formula; symmetry; theory; remark; highest optical phonon frequency at Γ [1/cm]
monoclinic AsCoS4; C2/m; r2SCAN+rVV10; without LO-TO splitting; 393
monoclinic ordered Li2Te0.5Se0.5S2; C2/m; DFT-PBEsol; without LO-TO splitting; 348